Computed values

HfSnO4 (Pmn2_1), uniaxial [001] strain of +1% | PET-OMAD-S (machine-learned potential) | strain-induced change in total energy: 0.391 meV atom⁻¹ | uniaxial tensile stress (negative in compression): 1.142 GPa
Lu2ZnSi (P4/mmm) | r²SCAN | average Fermi velocity: 4.933 10⁵ m/s
Pb2CdBr6 (P-31m) | DSH | calculated band gap Eg: 4.4 eV
Sn3CGe2 (Imm2), under 6 GPa | PET-OMAD-S (machine-learned potential) | atomic volume: 22 Å³ per atom
CuGaOSe (P3m1), under 7.5 GPa | r²SCAN | atomic volume: 16 Å³ per atom
Li3NpSe4 (Fmmm) | PBEsol | ΔEf: -1.0 eV per atom
1T-NbS2 | RPA@r2SCAN | ΔEf: -1.2 eV per atom; vs experimental value: NbS2 (phase not stated): formation enthalpy = -356 kJ/mol (298.15 K)
Co3Si (Pm-3m), spin polarisation off | HSE12s | near-Fermi-level density of states (DOS, window half-width ≈ 0.4 eV): 0.775 states/eV per atom
MgYAg2 (P63/mmc), on the lattice of MgYCu2 | r²SCAN | average nearest-neighbour interatomic distance: 2.734 Å | mean distance between the silver site and the 11 closest atoms: 2.861 Å
Pd6SbTe2 (I4mm), (001)-plane biaxial strain: -1% | r2SCAN+rVV10 | atomic volume: 19 Å³ per atom
C10H10Br6IN2P (C2/m), under 2 GPa | GW (G0W0@r2SCAN) | calculated direct gap Eg,dir: 2.483 eV
CuPd6Sb2 (P-62m) | PBEsol | ΔEf: -0.3 eV per atom